V5Ge3 (vanadium germanide) (space group No. 140)
functional: r²SCAN
calculated density: 7.09 g/cm³
atomization energy per atom: 4.80 eV/atom
density of states at the Fermi level: 0.34 per eV per atom

RbCr5Se8 (space group P2/m)
functional: r²SCAN
calculated density: 4.92 g/cm³
decomposition energy ΔE_d (compound minus competing phases): 35 meV/atom
atomization energy per atom: 3.67 eV/atom

RbRu2O4F3 (space group C2)
functional: r2SCAN+rVV10
calculated density: 4.77 g/cm³
decomposition energy ΔE_d (compound minus competing phases): 72 meV/atom
atomization energy per atom: 4.51 eV/atom

NiFeAlO4 (nickel iron aluminum oxide) (space group No. 74)
functional: PBE
calculated density: 4.90 g/cm³
decomposition energy ΔE_d (compound minus competing phases): 14 meV/atom
atomization energy per atom: 5.40 eV/atom
experiment: NiFeAlO4 (spinel, Fd-3m): density 5 g/cm³ (X-ray)

Cs3SrCa2Bi3 intermetallic (space group No. 67)
functional: PBE
calculated density: 4.58 g/cm³
decomposition energy ΔE_d (compound minus competing phases): 3 meV/atom
atomization energy per atom: 2.42 eV/atom

L12 InLa3 (space group No. 221), without spin polarization
functional: r²SCAN
calculated density: 6.76 g/cm³
atomization energy per atom: 3.93 eV/atom
density of states at the Fermi level: 1.62 per eV per atom

Na2Pd2In3 intermetallic (space group No. 164), without spin polarization
functional: r2SCAN+rVV10
calculated density: 5.95 g/cm³
atomization energy per atom: 3.04 eV/atom
density of states at the Fermi level: 0.464 per eV per atom

antimony triazide (space group No. 148)
functional: r2SCAN+D4
calculated density: 2.87 g/cm³
decomposition energy ΔE_d (compound minus competing phases): 623 meV/atom